Computed values

Formula, Symmetry, Case, Method, Remark, Result
second intermediate in the aqueous oxidation of the Si-P bond of SiH2(OH)-PH2 (a cluster model of phosphorus-doped silicon) by peracetic acid, -, "3 further explicit waters, etchant at 1 mol/L, multistep oxidation; at this point: adduct after the oxidant has split", ωB97M-V/SMD//B3LYP-D4, -, Si-P Wiberg bond order (bond to the leaving group) 0.42; intrinsic atomic orbital charge on the central Si 1.20 e; intrinsic atomic orbital charge on the leaving P 0.72 e
interstitial Cl in amorphous Ga-Zn oxide (Ga:Zn = 1:5), -, "at a site where it rests at charge -1 as a chloride ion, with Cl bonded to Zn at 2.25 Å, Zn at 2.62 Å, Fermi level at the conduction band minimum, against ½Cl2", DD-PBE0, a learned potential made the glass; not checked against measurements; one site in one model, formation energy (charge -1) -2.03 eV
fluorinated In2O3(111) surface of the bixbyite phase at a F coverage of 3.4 nm⁻², -, "ligand transfer F* + SiCl2(CH3)2 → Cl* + SiFCl(CH3)2, which hands Cl to a top In atom (originally bonded to 3 O and 3 F), 1.78 nm² cell", rev-vdW-DF2//r²SCAN+rVV10, r2SCAN+rVV10 missed its lab check on barriers, "activation barrier (from the adsorbed state) 0.84 eV; transition-state energy (relative to the separated reactants) 0.48 eV; reverse barrier (from the adsorbed products) 1.60 eV; overall barrier (largest rise from any state to a later one, desorption included) 0.84 eV"
"freestanding (111)-oriented Hf0.5Zr0.5O2 thin film 5 cation layers thick, cut from the ferroelectric orthorhombic Pca2_1 phase", -, "polar axis c, Hf and Zr in alternate planes, with 1 × (O²⁻ added on the positive face and O²⁻ taken off on the negative face) per 45 Å² cell", r²SCAN on r²SCAN+rVV10 geometries, not checked against measurements; it may have no barrier to the lower form; only metastable, vacuum level at the polarization's positive face minus that at its negative face 2.96 eV
gaseous GaBr3(NHMe2), -, name: tribromo(dimethylamine)gallium, ωB97X-D3(BJ), -, Ga-Br distance (center to ligand) 2.297 Å; Ga-N distance 2.050 Å; smallest Br-Ga-Br angle 115 degrees; largest Br-Ga-Br angle 116 degrees; Br-Ga-N angle 102 degrees
m-HfO2, -, "Ru in an interstitial position, in its lowest form at each charge", DD-r²SCAN, the supercell may bias an open shell's anisotropy; not checked against measurements, "slope of the formation energy with tensile biaxial strain in the (001) plane (charge +1, Fermi level at the valence band top) -158 meV/%; slope of the formation energy with tensile strain under uniaxial stress along [100] (charge +1, Fermi level at the valence band top) -74 meV/%"
O_i point defect near the interface of a-HfO2 on a-InGaZn4O7, -, "2.8 Å into the amorphous InGaZn4O7 from interface 1, bonded to 1 In + 1 O + 1 Zn at charge +1, bonded to 1 Ga + 3 Zn at charge -2, Fermi level at the VBM of amorphous InGaZn4O7, against O2 molecules", HISS, one site in one model; its depth differs with its charge; not checked against measurements, formation energy (charge -2) 5.83 eV
SrPtGe, P213, r2SCAN structure, r2SCAN, -, ballistic conductance per area (across the (001) plane) 0.169 ×10¹⁵ S/m²; ballistic conductance per area (across the (110) plane) 0.183 ×10¹⁵ S/m²; ballistic conductance per area (across the (111) plane) 0.190 ×10¹⁵ S/m²
"initially bare TiN(100), after replacing 11.2 N per nm² by O", -, 0.71 nm² cell, r²SCAN+rVV10, from a provisional projection; the slab may be too thin, mean ICOHP of the intact back bonds to N before the modification (surface Ti bonded to 1 O of the added atoms) -3.13 eV; mean ICOHP of the intact back bonds to N after the modification (surface Ti bonded to 1 O of the added atoms) -3.17 eV
single H2O inserted into amorphous In-Ga-Zn oxide (5:1:6 cation ratio) as an intact molecule or an OH pair, -, "at a site beside a void where it rests at charge 0 as two hydroxyls, with O bonded to In at 2.16 Å, In at 2.23 Å, Zn at 2.42 Å, and O bonded to In at 2.17 Å, Zn at 2.19 Å, In at 2.25 Å, Fermi level at the conduction band minimum, against water vapour", HSE06, "a learned potential made the glass; not checked against measurements, and a related check on crystals missed; without dispersion; one site in one model", formation energy (charge 0) -0.75 eV
Si(001) surface with a 2×1 surface unit cell and H termination, -, "reaction SiH4(g) + H* → SiH3* + H2(g) (exchange with a surface group; the two bonds swap partners) at a surface Ge atom next to Si, 2.36 nm² cell", RPBE//r²SCAN+rVV10, not checked against measurements, "adsorption energy before reaction (negative if bound) 0.18 eV; reaction energy (from the separated reactants to the separated products) -0.10 eV; reaction energy (from the separated reactants to the adsorbed products, before desorption) -0.06 eV; desorption energy of the gaseous product -0.04 eV"
RhSi, Pnma, 0.2 at.% excess Rh, r²SCAN + transition-state theory with r²SCAN vibrations, this method missed its lab check on diffusion in compounds; a lower path may exist, Arrhenius activation energy at 300 °C of the net-transport (not tracer) diffusivity of whole formula units (along c) 2.22 eV; log10 of the net-transport (not tracer) diffusivity of whole formula units in cm²/s at 100 °C (along c) -33.3; log10 of the net-transport (not tracer) diffusivity of whole formula units in cm²/s at 300 °C (along c) -22.9; log10 of the net-transport (not tracer) diffusivity of whole formula units in cm²/s at 400 °C (along c) -20.0; prefactor of the net-transport (not tracer) diffusivity of whole formula units (along c) 0.0004 cm²/s; activation volume of the net-transport (not tracer) diffusivity of whole formula units (along c) 0.88 atomic volumes
one adsorbed Si atom on an W(110) substrate, -, -, transition-state theory on r²SCAN+rVV10, this method missed its lab check on barriers, rate per path of hopping in the easiest direction (25 °C) 0.018 s⁻¹; rate per path of hopping in the easiest direction (100 °C) 15 s⁻¹; rate per path of hopping in the easiest direction (250 °C) 30000 s⁻¹; rate per path of hopping in the easiest direction (400 °C) 2.1e+06 s⁻¹
aqueous species Cu(OH)3(H2O)2⁻, -, "square pyramidal, doublet", B3LYP-D4/C-PCM with 12 explicit outer waters, -, mean bond length from Cu to hydroxide 1.962 Å; mean bond length from Cu to water 2.280 Å; number of hydrogen bonds donated to the outer waters 4; number of hydrogen bonds accepted from the outer waters 6
reaction Cu(acac)2* → Cu(acac)* + acac* on Al-terminated θ-CuAl2(001) precovered with 1.6 acac per nm², -, "1.83 nm² cell, acac: acetylacetonate", harmonic transition-state theory on RPBE//rev-vdW-DF2, "the barrier may be far too high, as the path may not begin at the reactant's lowest pose; the saddle has no imaginary mode on a rigid slab; the surface itself rearranges; may be too fast, as any rise to the separated fragments isn't counted", "log10 of the reaction probability per collision from the gas (300 °C, if the layer doesn't block it) -10.2"
"a-InGaZnO4 (low density, 5.53 g/cc)", -, "O atom (neighbours In at 2.07 Å (which has 4 O), In at 2.13 Å (5 O), In at 2.13 Å (5 O); 2.58 Å from the defect) at an O vacancy holding one H (charge 0; as H on metal; the missing O was bonded to 3 In and 1 Ga; nearest metals In at 1.9 Å, Zn at 2.1 Å, In at 2.3 Å, Ga at 3.0 Å and Ga at 3.5 Å)", LAK on r²SCAN geometries, a learned potential made the glass; this form is never the stable one in HSE06, net s spin on the atom (in its PAW sphere) 0.010 electrons; net p spin on the atom (in its PAW sphere) 0.056 electrons
Ir(111)-(2×2) with 0.25 ML of O in fcc sites, -, "Cl atom (in Cl2P; bonded to P, and to Ir of the surface) of reacted PCl3 (split into Cl2P (on Ir and O) and Cl (on Ir)), coverage 0.98 per nm²", r²SCAN on r²SCAN+rVV10 geometries, other products may be lower, "Bader charge of Cl (ground state) -0.40 e; Bader charge of Cl (with the core hole, counting its charge) 0.05 e; adsorbate's gain of Bader electrons with the core hole (which overstates the charge transfer) 0.69"
gas-phase reaction GeMe3(NEt2) → GeMe3 + NEt2, -, -, ωB97M-V//PBE0-D3(BJ), not checked against measurements, bond dissociation enthalpy at 298 K 308.4 kJ/mol; Gibbs energy of reaction at 298 K and 1 bar 252 kJ/mol; Gibbs energy of reaction at 500 K and 1 bar 214 kJ/mol; Gibbs energy of reaction at 700 K and 1 bar 176 kJ/mol
O2* → 2 O* on Ni/Si-terminated NiSi(111), -, -, optB88-vdW//rev-vdW-DF2, not checked against measurements, reaction energy (each species adsorbed separately) -4.30 eV
Al3Ru2, I4/mmm, V_Ru-V_Al divacancy, r2SCAN, this method missed its lab check on diffusion in compounds; uses lower magnetic states in which it wasn't relaxed, "migration barrier (in the basal plane) 1.81 eV; activation energy of diffusion, formation plus migration (in the basal plane, stoichiometric crystal at 300 °C) 5.44 eV; migration barrier counted from the lowest metastable state on its path (in the basal plane) 1.53 eV"
OH-terminated α-Al2O3(0001) with 15.3 bridging OH nm⁻², -, "band of the bend of OH bonded to two Al (the 2nd highest in wavenumber of 4 such; 2 modes per cell) at the reacting site before the step O-H* + SiMe3Cl → O-SiMe3* + HCl, 1.4 nm² cell", PBEsol, such values missed their lab check in r2SCAN+rVV10, harmonic wavenumber (intensity-weighted mean) 889 cm-1
"V_O–S complex near the a-SiO2/a-InGaZnO4 interface, model 2", -, 1.7 Å into the amorphous SiO2 from interface 1, TASK, one site in one model; shallow levels aren't counted, stable charge with the Fermi level at the VBM of amorphous InGaZnO4 2 e; stable charge with the Fermi level at the CBM of amorphous InGaZnO4 0.00 e
N at the coincidence interface of Mo(110) with β-Si3N4(0001), -, "one solute atom per 1.05 nm², matched at 15:2 surface cells, rotated by 19.5°, Si3N4 strained by 3.6% and 1.5%", r2SCAN, "not checked against measurements; an idealized interface, with no sites tried inside the Si3N4", segregation energy from an interstitial site in bulk Mo (negative if bound) (most stable site) -2.03 eV
aqueous Ge-O scission with HF2⁻ as the etching species (GeCl(OH)2-OGeH3 cluster for GeO2), -, "3 further explicit waters, etchant at 1 mol/L, associative path", ωB97M-V/SMD//B3LYP-D4, this method missed its lab check, "Gibbs energy of the reactant complex relative to the separated reactants (25 °C) 9.5 kJ/mol; Gibbs energy of the first transition state relative to the separated reactants (Ge-F forms, 25 °C) 22.2 kJ/mol; Gibbs energy of the first intermediate relative to the separated reactants (adduct, 25 °C) -3.7 kJ/mol; Gibbs energy of the second transition state relative to the separated reactants (H transfer, 25 °C) 15.1 kJ/mol; Gibbs energy of the second intermediate relative to the separated reactants (adduct, 25 °C) 14.8 kJ/mol; Gibbs energy of the third transition state relative to the separated reactants (Ge-O breaks, 25 °C) 26.4 kJ/mol"